WC gives tetragonal ordered Sc<sub>0.5</sub>In<sub>0.5</sub>N (P4/mmm) (strained +1.12% in shear between [100] and [001]) an energy relative to the unstrained cell of 0.605 meV/atom and a shear stress of 1.446 GPa.